Within PBEsol with ACBN0's U's, BaPd3Ti4O12 in #197 is found to have an average p-shell U value of the most electronegative anion from the ACBN0 functional of 6.5 eV.
Within DFT (r2SCAN), Pt3AlO6 in #11 is found to have a mass density of 9.96 g/cm³, an E_hull (compound itself excluded from the hull) of 112 meV/atom, an E_coh per atom of 4.93 eV/atom and a density of states at the Fermi level of 0.04 per eV per atom.